Calculated properties

Q: What does HSE06 give for Cr6O (P-31m)?
A: The calculated VBM–CBM gap is 0.0 eV.